First-principles data

CCSD(T)//PBE0-D3(BJ) gives the gas-phase reaction AlH2(CH3CH(CH3)O) → AlH3 + CH3C(CH3)O (remark: the same calculation in ωB97M-V missed its lab check on main-group barriers; the saddle lies below the separated products) an enthalpy of activation at 298 K for a single step of 136.3 kJ mol⁻¹.
CCSD(T)//PBE0-D3(BJ) gives the gas-phase reaction Sr(NEt2)2 → SrH(NEt2) + EtN=CHMe (remark: not checked against measurements; the saddle lies below the separated products) a ΔH‡ (298 K), one step of 86.1 kJ mol⁻¹.
PBE0-D3(BJ) gives the gas-phase reaction As(OEt)3 + NH3 → As(NH2)(OEt)2 + EtOH (remark: not checked against measurements; the barrier from the reactants' complex may be much higher) a one-step enthalpic barrier at 298 K, measured from the isolated reactants of 77.7 kJ mol⁻¹ and an activation entropy at 298 K and 1 bar for a single step, relative to separated reactants of -162 J/(mol K).
PW6B95-D3(BJ)//ωB97X-D3(BJ) gives the gas-phase oxidative addition PtCl2(CO) + CH3CH2I → Pt(C2H5)Cl2I(CO) (remark: the same calculation in ωB97M-V missed its lab check on activation energies; backside and radical paths weren't searched) an enthalpy of activation at 298 K (singlet pathway, from separated reactants) of -3.0 kJ mol⁻¹.
ωB97M(2)//PBE0-D3(BJ) gives the gas-phase reaction Ta(NtBu)(OtBu)3 → Ta(NtBu)(OH)(OtBu)2 + Me2C=CH2 (remark: not checked against measurements) a ΔH‡ (298 K), one step of 241.5 kJ mol⁻¹.
CCSD(T)//ωB97X-D3(BJ) predicts that the gas-phase conversion of SiBr₄ to SiBr₃NHNH₂ via protonolysis by N₂H₄ with release of HBr (remark: the same calculation in ωB97M-V missed its lab check on activation energies; its basis overbinds saddles with such heavy atoms, so the barrier is probably too low) has an enthalpy of activation at 298 K (singlet pathway, from separated reactants) of 37.2 kJ mol⁻¹.
CCSD(T)//PBE0-D3(BJ) predicts that the gas-phase reaction Ga(NHMe)3 → GaH(NHMe)2 + HN=CH2 (remark: not checked against measurements) has a ΔH‡ (298 K), one step of 198.0 kJ mol⁻¹.
ωB97M-V//PBE0-D3(BJ) gives the gas-phase reaction Sn(tBu)4 → SnH(tBu)3 + Me2C=CH2 (remark: not checked against measurements) a ΔH‡ (298 K), one step of 348.0 kJ mol⁻¹, a Δ‡G (one step, 298 K, 1 bar) of 339 kJ mol⁻¹, a Δ‡G (one step, 500 K, 1 bar) of 334 kJ mol⁻¹ and a Δ‡G (one step, 700 K, 1 bar) of 329 kJ mol⁻¹.
CCSD(T)//PBE0-D3(BJ) gives the gas-phase reaction ZnMe(StBu) → ZnMe(SH) + Me2C=CH2 (remark: not checked against measurements) a ΔH‡ (298 K), one step of 243.4 kJ mol⁻¹.
PBE0-D3(BJ)//ωB97X-D3(BJ) gives the gas-phase oxidative addition Rh(EtCp) + NH3 → RhH(EtCp)(NH2) (remark: the same calculation in ωB97M-V missed its lab check on activation energies) a H(TS) − H(separated reactants) at 298 K on the triplet (S = 1) surface of 4.0 kJ mol⁻¹.
ωB97M(2)//PBE0-D3(BJ) gives the gas-phase reaction Y(NEt2)3 + NH3 → Y(NH2)(NEt2)2 + HNEt2 (remark: not checked against measurements; the saddle lies below the separated products; the reactants first form a complex; the barrier from the reactants' complex may be much higher) a one-step enthalpic barrier at 298 K, measured from the isolated reactants of -51.9 kJ mol⁻¹.
PW6B95-D3(BJ)//ωB97X-D3(BJ) predicts that the bimolecular gas-phase abstraction step CH₃ + WBr₅ → CH₃Br + WBr₄ (remark: the same calculation in ωB97M-V missed its lab check on activation energies; strong spin-orbit coupling is left out) has a H(TS) − H(separated reactants) at 298 K on the triplet (S = 1) surface of -9.4 kJ mol⁻¹.
r2SCAN-D4//ωB97M-V predicts that the gas-phase reaction In(OEt) → InH + MeCHO (remark: not checked against measurements; the saddle lies below the separated products) has a ΔH‡ (298 K), one step of 120.4 kJ mol⁻¹.
PBE0-D3(BJ)//ωB97X-D3(BJ) gives the gas-phase protolysis SiCl4 + HI → SiCl3I + HCl (remark: the same calculation in ωB97M-V missed its lab check on activation energies) an enthalpy of activation at 298 K (singlet pathway, from separated reactants) of 158.0 kJ mol⁻¹.
PW6B95-D3(BJ)//ωB97X-D3(BJ) gives the gas-phase conversion of TiF₄ to Ti(HCOO)F₃ via protonolysis by HCOOH with release of HF (remark: the same calculation in ωB97M-V missed its lab check on activation energies; the saddle lies below the separated products) an enthalpy of activation at 298 K (singlet pathway, from separated reactants) of 26.9 kJ mol⁻¹.
CCSD(T)//PBE0-D3(BJ) gives the gas-phase reaction YMe3 + H2O → YMe2(OH) + CH4 (remark: not checked against measurements; the reactants first form a complex; the barrier from the reactants' complex may be much higher) a one-step enthalpic barrier at 298 K, measured from the isolated reactants of -96.0 kJ mol⁻¹.